DFT results

1. InAl3Sb2As2 in Cm: HSEsol calculated lowest direct bandgap 0.572 eV